crystal, symmetry, case, theory, remark, result
Cs2Al2P2S, "C2/m, #12", "P_S[0], 35-atom cell, from the pure elements", AM05, doubtful: it includes the strain energy of another functional's geometry, energy of formation 2.65 eV
Sn5GeSe6(010), "C2/m, #12", 6.2 Å film, r²SCAN, -, average nearest-neighbor distance ⟨dNN⟩ 2.865 Å; film thickness measured between the outermost atomic centers 4.023 Å; min. internuclear distance 2.801 Å
AlBNP, "P3m1, #156", "Ge_B, 1 in 9", r²SCAN, -, length of lattice vector a 3.182 Å; unit-cell parameter c 5.374 Å; average distance from the dopant atom to the nearest neighboring atom 1.945 Å; relative change in volume per atom 2.913 %
D019 Fe3Ga, P63/mmc, "Co substituting for Ga, 1 in 6", HISS, -, electronic density of states near the Fermi level (within about 0.4 eV) 0.286 states/eV per atom; spin polarisation of the electronic states near the Fermi level -20.24 %; total spin magnetic moment of the cell 55.19 μ_B; highest spin magnetic moment among all atomic sites 3.263 μ_B
Pt4Ni3, "R3, #146", "Pt_Ni[0], 28-atom cell", N12, -, electronic density of states near the Fermi level (within about 0.4 eV) 1.518 states/eV per atom; spin polarisation of the electronic states near the Fermi level -34.05 %; total spin magnetic moment of the cell 12.42 μ_B; highest spin magnetic moment among all atomic sites 0.682 μ_B
Mg5Bi(10-10), "P-62m, #189", 14.4 Å film, AM05, -, workfunction 2.92 eV
Sn6PbGeSi4, C222, -, PET-OMat-S (machine-learned potential), -, Voigt–Reuss–Hill shear modulus 27.45 GPa; isotropic Young's modulus in the Voigt–Reuss–Hill (VRH) scheme 68.48 GPa; largest normal-mode wavenumber at the simulation cell's Brillouin-zone center 317.8 cm^-1; ΔH_mix relative to Sn3GeSi2 (I-4m2) and Sn3PbSi2 (I-4m2) 7.360 meV per atom; Hill-averaged Poisson ratio 0.247; vL (polycrystal) 4.014 km s⁻¹
MgFe2, "P63/mmc, #194", "V_Fe[0] (site 2 of 2), 36-atom cell", DFT-LDA, -, electronic density of states near the Fermi level (within about 0.4 eV) 1.060 states/eV per atom; spin polarisation of the electronic states near the Fermi level -26.68 %; total spin magnetic moment of the cell 47.99 μ_B; highest spin magnetic moment among all atomic sites 2.428 μ_B
HfTi5N4O6, "Cm, #8", "Si_N (site 1 of 4), 1 in 12", GGA-PBEsol, -, total spin magnetic moment of the cell 1 μ_B; highest spin magnetic moment among all atomic sites 0.257 μ_B
Mg4AuO5, "I4/m, #87", -, GGA-PBEsol, -, average volume per atom 10.2 Å³/atom
TiNbAu(001), "P4/nmm, #129", 9.2 Å film, GGA-PBEsol, -, electronic density of states near the Fermi level (within about 0.2 eV) 1.185 states/eV per atom
RbK3Au2P2, "Pm, #6", "V_P[0] (site 1 of 2), 32-atom cell", DFT-LDA, doubtful, total spin magnetic moment of the cell 0.211 μ_B; highest spin magnetic moment among all atomic sites 0.025 μ_B